Compound, Symmetry, System, Theory, Theoretical band-gap energy [eV], experimental value
tetragonal Cu2Ag2Co3 (100), "I4mm, tetragonal", 4.0 Å film, DFT-HSE06, 0.00, -
orthorhombic ZnNi2Ca2 (100), "Immm, orthorhombic", 4.1 Å film, DFT-HSE06, 0.00, -
tetragonal VTiGe (001), "P4/nmm, tetragonal", 21.0 Å film, PBEsol+DMFT, 0.00, -
monoclinic ZrHfS2Te2, "P2/m, monoclinic", "2D sheet, 1 layer", MS0, 0.00, -
orthorhombic Sn2PbCaTe2S2, "Imma, orthorhombic", -, DFT-r2SCAN, 0.23, -
tetragonal AuRh2Hf2, "P4/mbm, tetragonal", -, DFT-HSE06, 0.00, -
La3NiIr2Zn3, P-62m, -, DFT-HSE06, 0.00, -
Yb2Co3NiSi4, C222, -, DFT-HSE06, 0.00, -
trigonal PdCoSb2, "P-3m1, trigonal", -, LDA (VWN), 0.00, -
Y3Co2, P-3m1, "(10-10) surface, 11.9 Å film", PBEsol+DMFT, 0.00, -
orthorhombic AlGaBP3, "Imm2, orthorhombic", -, DFT-HSE06, 1.50, -
Y3ScIn4, P4/mmm, -, DFT-r2SCAN, 0.00, -
KCoCl3, P63/mmc, "(10-10) surface, 17.7 Å film", DFT-HSE06, 4.04, -
Mo2Ru4CuAl, R-3m, "(11-20) surface, 8.5 Å film", r2SCAN+D3(BJ)+SOC, 0.00, -
6H-PbI2, P3m1, -, rev-vdW-DF2, 2.13, "PbI2 (2H, P-3m1): band gap 2.55 eV (series limit of Wannier exciton lines, optical absorption)"
rhombohedral GeSi6C, "R3m, rhombohedral", -, DFT (LDA), 0.00, -